Calculated properties

Within HSE12s, Si substituting for Al (5-fold site) in La2AuZn4Al3 (P-4m2) (1 in 12) is found to have an average DOS within approximately ±0.4 eV of the Fermi level of 0.386 states/eV per atom.

Within GGA-PBEsol, intermetallic CaSn2Bi2 (Cmcm) is found to have an average DOS within approximately ±0.4 eV of the Fermi level of 0.460 states/eV per atom.